First-principles data

Task: estimate the HSE06-D3(BJ)//r2SCAN+rVV10 result for the etch step *Cu + *OH + HCl(g) → *Cu-Cl + H2O(g) (HCl turning OH into H2O; once the site has reacted with 1 HCl) on adsorbate-free Cu$_{2}$O(111) (1.24 nm² cell) (remark: the surface is metastable, as it has a lower form).
Answer: calculated gap of the thin slab with its surface states (before the step) 1.94 eV, highest occupied level of the slab (before the step, relative to vacuum) -5.88 eV and lowest unoccupied level of the slab (before the step, relative to vacuum) -3.93 eV

Q: What does ωB97M-V//ωB97X-D3(BJ) give for the gas-phase dissociative electron attachment e⁻ + SiCl3(hfac) → SiCl2(hfac)⁻ + Cl (hfac: hexafluoroacetylacetonato) (remark: not checked against measurements)?
A: The thermochemical threshold energy at 0 K is 0.24 eV.

Task: estimate the PBEsol ΔSCF on r2SCAN+rVV10 geometries result for a surface Hf atom (bonded to 6 O, and to N of the adsorbate; 3.2 Å below the adsorbate-free surface's top heavy atom) beside intact adsorbed SiH3(NEt2) on a-HfO$_{2}$ with OH coverage of 6.7 nm⁻² (coverage 0.84 per nm²) (remark: its lab check passed, but had no case like this; one small patch, and a learned potential made the glass; its calibration, in a metal, may not carry over; less sure for a transition metal in a compound).
Answer: core-level Hf 4f7/2 binding energy (from the vacuum level of the adsorbate-free surface, calibrated to one measured line) 20.47 eV

Q: What does optB88-vdW on rev-vdW-DF2 geometries give for an ordered monolayer of the phosphonic acid C11H26NO3P (R-PO(OH)2 → RPO3H* + H*, R = 11-aminoundecyl, H* on a surface anion) on pristine (0001) face of the α polymorph of Al$_{2}$O$_{3}$ (5.11 molecules per nm², 1 per cell) (remark: not checked against measurements; protons moved, so the layer isn't quite the equation's product; includes a rearrangement of the surface)?
A: The reaction energy per molecule (from the uncoated surface and the gas, negative if favourable) is -4.90 eV.

Q: What does r²SCAN give for V2AlC (P63/mmc) (MAX-phase structure, in tension along [10-10], other stresses relaxed)?
A: The transverse strain (perpendicular to the load and to [-12-10], at 15% tensile strain) is -4.6 %, the transverse strain (perpendicular to the load and to [-12-10], at 17.5% tensile strain) is -5.3 %, the transverse strain (perpendicular to the load and to [-12-10], at 20% tensile strain) is -6.0 %, the transverse strain (perpendicular to the load and to [-12-10], at 22.5% tensile strain) is -6.7 %, the transverse strain (perpendicular to the load and to [-12-10], at 25% tensile strain) is -7.4 % and the transverse strain (perpendicular to the load and to [-12-10], at 27.5% tensile strain) is -8.3 %.

Task: estimate the HSE06 result for Si on C's site near the interface of SiO2 on 4H-SiC(11-20) (0.5 Å into the 4H-SiC from interface 1, at a site bonded to 4 Si) (remark: one site in one model; a metastable level; includes a wider rearrangement of the stack; involves a charge that breaks a bond of the interface's own; this method missed its lab check; includes rebonding).
Answer: vertical level above valence band of 4H-SiC (charge -1 to 0) 1.64 eV, relaxation energy after the vertical transition (charge -1 to 0) 1.39 eV and mass-weighted displacement ΔQ between the charge states (0/-1) 13.5 amu^½ Å

Task: estimate the r2SCAN+rVV10 result for a free-standing (110)-cut membrane of rutile-structured SnO$_{2}$ (P42/mnm) comprising 4 cationic layers (2×1 cell, with 2 × (O added as a peroxide) on each face per 43 Å² cell) (remark: not checked against measurements).
Answer: change from the bulk in the spacing between cation layers 1 and 2 (counted from the surface, mean of both faces) -0.7 % and change from the bulk in the spacing between cation layers 2 and 3 (counted from the surface, mean of both faces) 0.0 %

Q: What does HSE06 on r2SCAN geometries give for an O atom (bonded to 1 In and 3 Ga; 3.90 Å from the defect) at interstitial H (charge +1; as a hydroxyl; nearest metals Ga at 2.4 Å, In at 2.6 Å, In at 2.6 Å, In at 2.7 Å and In at 2.9 Å) in amorphous In-Ga-O with In:Ga = 1:1 (remark: such values missed their lab check; a learned potential made the glass)?
A: The quadrupole coupling C_Q of ¹⁷O is 3.56 MHz.

Task: estimate the r2SCAN+rVV10 result for h-BN-like GaN with 25% Nd substitution on the cation sublattice, layers constrained to be planar (stress-free, one quasi-random Ga36Nd12N48 cell) (remark: not checked against measurements).
Answer: energy relative to the wurtzite phase 367.3 meV per formula unit

Q: What does RPBE//rev-vdW-DF2 give for the reaction Si2H6* + Cl* → SiH3SiH2* + HCl* on Ni/Si-terminated NiSi(010) (axes b < a < c) (remark: an adsorbate has partly split; the barrier may be far too high, as the path may not begin at the reactant's lowest pose)?
A: The activation barrier from the separately adsorbed reactants is 1.26 eV.

Task: estimate the RPBE molecular dynamics result for one impact of a neutral 25 eV O atom on adsorbate-free W(110) (incident along the normal, on a line that passes 0.87 Å from W at the top and 0.84 Å from W 2.1 Å below the top, slab at 0 K) (remark: not checked against measurements; one trajectory, not a mean).
Answer: kinetic energy of the reflected O 17.72 eV and share of its energy that the reflected O keeps 70.9 %

Q: What does HSE06 on r2SCAN geometries give for an O atom (bonded to 3 Ga; 2.34 Å from the defect) at an O vacancy (charge 0; the missing O was bonded to 3 Ga; nearest metals Ga at 1.5 Å, Ga at 1.7 Å, Ga at 2.5 Å, Ga at 3.3 Å and Ga at 3.5 Å) in amorphous indium gallium zinc oxide with an atomic ratio of In:Ga:Zn = 1:4:1 (remark: such values missed their lab check; a learned potential made the glass)?
A: The quadrupole coupling C_Q of ¹⁷O is 4.79 MHz.

Task: estimate the HSE06 on r2SCAN geometries result for SnO2 (P42/mnm) with I on 2.08% of the O sites (1.1×10²¹ cm⁻³) (periodic array of neutral dopants, at the undoped r2SCAN lattice, site symmetry m, no spin-orbit coupling) (remark: not checked against measurements; another form is close in energy, and other methods may prefer it).
Answer: calculated mean energy of the impurity band in the gap (above the valence band edge) 0.43 eV, calculated bottom of the impurity band in the gap (above the valence band edge) 0.29 eV, calculated top of the impurity band in the gap (above the valence band edge) 0.58 eV, filling of the impurity band in the gap 100 %, share on I of the impurity band in the gap 31 % and share on I's neighbors of the impurity band in the gap 5 %

Q: What does DD-PBE0 on r2SCAN+rVV10 geometries give for the perovskite modification of KNbO$_{3}$ ((111) film at -2% biaxial strain, space group R3m) (remark: not checked against measurements)?
A: The calculated band gap is 3.58 eV.

Task: estimate the r2SCAN+rVV10 result for the reaction Ti-O + NH3 → Ti-NH2 + H-O of one molecule with one Ti-O bond in amorphous SrTiO3 (at one 1.92 Å bond picked as typical, with the attacked Ti bonded to 5 O, and the leaving O to 3 Ti and 2 Sr at angles of 84°, 92°, 102° and 114° to the bond) (remark: barely checked against measurements; a learned potential made the glass; other bonds change too; probably about 0.2 eV too low, to judge by coupled cluster on molecules; the search is unsure in glasses with a metal; includes the molecule's move from another atom, where it may react more easily; the attacked bond doesn't fully break).
Answer: activation barrier (from the molecule's lowest state beside the bond) 1.14 eV

Q: What does optB88-vdW//rev-vdW-DF2 give for the reaction Al(EtCp)(CH3)2* → Al(CH3)2* + (EtCp)* on Al-terminated Ni2Al3(10-11) (remark: the same calculation in rev-vdW-DF2 missed its lab check; an adsorbate's ring lies on the surface, and has nearly left its metal)?
A: The activation barrier from the adsorbed reactant is 0.22 eV.

Task: estimate the r2SCAN+rVV10//rev-vdW-DF2 result for the reaction Co(iPr-amd)2* + H* → Co(iPr-amd)* + HiPr-amd* on Co/Si-terminated CoSi2(110) (HiPr-amd: N,N'-diisopropylacetamidine, iPr-amd: N,N'-diisopropylacetamidinate) (remark: this method puts whole depositions too far uphill).
Answer: reaction energy (each species adsorbed separately) -3.11 eV

Task: estimate the ωB97M-V//r2SCAN+rVV10 result for the reaction Ga* + F* + CF3COOH(g) → Ga(CF3COO)* + HF(g) at a top Ga atom (originally bonded to 5 F) on fivefold site of GaF$_{3}$(01$\bar{1}$2) (2.01 nm² cell) (remark: not checked against measurements).
Answer: reaction energy of the ligand's uptake -1.07 eV

Task: estimate the DD-r2SCAN result for the H–Mo complex (H$_\text{i}$–Mo$_\text{In}$) in bixbyite In$_{2}$O$_{3}$ (Ia$\bar{3}$, no. 206) (on the In site with 6 O neighbours at a mean 2.19 Å, net spin 1 μB at charge +3 and 2 μB at charge +2) (remark: a lower electronic state was found; the pair isn't bound at some charges; from an extrapolated curve; such barriers missed their lab check, and real ones can be far lower).
Answer: classical capture barrier from the configuration-coordinate curves (electron capture at charge +3) 0.00 eV

Q: What does TASK on r2SCAN geometries give for W-doped cubic SrTiO$_{3}$ (Pm-3m) with 6.25% of the Ti sites substituted (1.0×10²¹ cm⁻³) (periodic array of neutral dopants, at the undoped r2SCAN lattice, no spin-orbit coupling) (remark: the same calculation in HSE06 missed its lab check)?
A: The Fermi level above the valence band edge is 3.051 eV, the optical effective mass of the electrons is 0.783 m_e and the unscreened plasma energy is 1.92 eV.

Q: What does HSE06 on r2SCAN+rVV10 geometries give for Hf$_{0.5}$Zr$_{0.5}$O$_{2}$ in the tetragonal P42/nmc structure with Ba replacing 3.12% of the cations, charge-balanced by vacancies on 1.56% of the O sites (clamped to the polar phase's (001) plane at +1% biaxial strain, in its own lowest orientation, one quasi-random Zr16Hf15BaO63 cell) (remark: not checked against measurements; the tetragonal cell is distorted, and is tetragonal only on average)?
A: The calculated band gap (counting any defect levels) is 5.73 eV.

Task: estimate the DD-RSH-CAM result for Bi incorporated on the In sublattice (Bi$_\text{In}$) in InN (remark: this charge state isn't settled).
Answer: distance from the Bi atom to its nearest neighbour, N (charge +2) 2.12 Å and displacement of the Bi atom from the lattice site (charge +2) 0.01 Å

Task: estimate the ωB97M-V//ωB97X-D3(BJ) result for gaseous Fe(cod) (name: (1,5-cyclooctadiene)iron) (remark: spin-contaminated).
Answer: ground-state spin multiplicity 3

Q: What does LAK on r2SCAN geometries give for an In atom (bonded to 6 O; 3.20 Å from the defect) at interstitial H (charge +1; as a hydroxyl; nearest metals Ga at 2.2 Å, In at 2.6 Å, In at 3.0 Å, Ga at 3.1 Å and In at 3.2 Å) in amorphous In-Ga oxide (In:Ga = 3:1) (remark: such values missed their lab check, which had only other elements; a learned potential made the glass)?
A: The quadrupole coupling C_Q of ¹¹⁵In is 183 MHz.

Q: What does PBE0-D3(BJ)/SMD//B3LYP-D4 give for hydrolysis of the Ge–O bond in the GeO$_{2}$ cluster model Ge(OH)$_{3}$-OGe(OH)$_{3}$ by H2O in aqueous solution (1 further explicit water, in pure water, associative path) (remark: this method missed its lab check; the change with temperature is unreliable)?
A: The log10 of the Eyring rate per bond in s⁻¹ (80 °C, in pure water) is 1.4 and the log10 of the Eyring rate per bond in s⁻¹ (160 °C, in pure water) is 1.9.

Task: estimate the r²SCAN result for a freestanding (001) thin film (t = 1.78 nm) of Si$_{2}$Ti (Cmcm, no. 63) (10 atomic layers, 300 K, current along [1-10]) (remark: not checked against measurements).
Answer: ballistic conductance per width 3.16 G₀/nm, ballistic conductance per cross-sectional area 0.137 ×10¹⁵ S/m², ratio to the bulk's ballistic conductance per area 0.578 and ratio to the bulk's conductivity (at the same constant relaxation time) 0.382

Q: What does r2SCAN+rVV10 give for the reaction Si-O + CH3OH → Si-OCH3 + H-O of one molecule with one Si-O bond in borophosphosilicate glass (Si$_{28}$B$_{6}$P$_{4}$O$_{75}$, B:P:Si = 3:2:14) (at one 1.64 Å bond picked for a low product, with the attacked Si bonded to 4 O, and the leaving O to 1 P and 1 Si at an angle of 137° to the bond, at the transition state) (remark: the glass is a bond-switching model)?
A: The imaginary wavenumber with the rest of the glass held still is 66 cm-1, the distance from the attacked Si to the leaving O is 2.14 Å, the distance from the attacked Si to the molecule's O is 1.77 Å, the distance from the molecule's O to the transferred H is 1.05 Å and the distance from the leaving O to the transferred H is 1.41 Å.

Q: What does r2SCAN+rVV10 give for ferroelectric orthorhombic (Pca2_1) Hf$_{0.5}$Zr$_{0.5}$O$_{2}$(111) sandwiched between short-circuited Pt(111) electrodes (6 cation planes thick, ordered alloy, fcc Pt strained to fit the film, abrupt single-domain model, polarization counted from cubic fluorite, with Al in place of all the outermost cations and 1/2 O removed for each outermost cation at its top interface, polarized toward the top interface) (remark: the same calculation in HSE06 missed its lab check; an electrode reconstructed)?
A: The electron barrier (interface that the polarization points away from) is 2.44 eV, the electron barrier (interface that the polarization points toward) is 2.90 eV, the hole barrier (interface that the polarization points away from) is 2.17 eV and the hole barrier (interface that the polarization points toward) is 1.71 eV.

Task: estimate the HISS result for V_O + 2 H near the a-SiO$_{2}$/a-InGaZnO$_{4}$ interface (3.1 Å into the amorphous InGaZnO4 from interface 2) (remark: one site in one model; shallow levels aren't counted; the passivant doesn't stay bonded at the defect).
Answer: stable charge with the Fermi level at the VBM of amorphous InGaZnO4 4 e and stable charge with the Fermi level at the CBM of amorphous InGaZnO4 2 e

Task: estimate the LDA on r2SCAN+rVV10 geometries result for a free-standing (001) film of 6 cation layers cut from polar orthorhombic (Pca21) ZrO2 (polar axis c, 1×2 cell, with 2 × (OH⁻ added on the positive face and H⁺ added on the negative face), doped with 1 Hf for Zr per 53 Å² cell, dopants in the middle layers) (remark: not checked against measurements; sensitive to the arrangement of H; its sign can depend on which middle layer the dopants took).
Answer: change on doping in the vacuum-level step (polarization's positive face minus polarization's negative face) 0.01 eV

Q: What does RPBE give for fluorine diffusing through bulk iridium (remark: the same calculation in r2SCAN missed its lab check)?
A: The migration barrier of the pair of substitutional F and a vacancy on Ir sites is 2.50 eV and the migration barrier of the interstitial F is 1.27 eV.

Task: estimate the HSE06 on r2SCAN geometries result for an O atom (bonded to 3 In and 1 Ga; 2.83 Å from the defect) at an O vacancy holding one H (charge +1; as H on metal; the missing O was bonded to 2 In and 1 Ga; nearest metals Ga at 1.9 Å, In at 2.1 Å, In at 2.4 Å, Ga at 3.0 Å and In at 3.1 Å) in amorphous In-Ga-O with In:Ga = 2:1 (remark: such values missed their lab check; a learned potential made the glass).
Answer: quadrupole coupling C_Q of ¹⁷O 3.78 MHz